Calculated properties

When Sc3AlInN5 (Cmcm) is calculated with DFT-PBE, the excess enthalpy over a mechanical mixture of I4/mmm Sc<sub>3</sub>In<sub>2</sub>N<sub>5</sub> and I4/mmm Sc<sub>3</sub>Al<sub>2</sub>N<sub>5</sub> is 11.23 meV per atom.